Calculated properties

Ta4NbMo5 (P4/mmm), (110) surface, 9.0 Å film
functional: optB88-vdW
work function: 4.90 eV

ScAl2Si2 (P-3m1), (11-20) surface, 10.3 Å film
functional: SCAN+rVV10
work function: 4.28 eV

PdAg2GaF6 (P-1), (110) surface, 9.7 Å film
functional: r2SCAN+SOC
remark: doubtful: the cells may differ in a second way, such as a distortion that only some of them made, so their differences needn't come from the stated change
work function: 6.05 eV

PdGeBi (100) (C2/m), 4.4 Å film
functional: HSE06 hybrid DFT
work function: 4.01 eV